When Na₂Au₃In (Pmna) is calculated with DFT-r2SCAN, the mass per unit volume is 9.80 g/cm^3, the formation energy with respect to competing phases is 5 meV/atom, the atomisation energy per atom is 2.86 eV atom⁻¹ and the DOS at the Fermi level is 0.29 per eV per atom.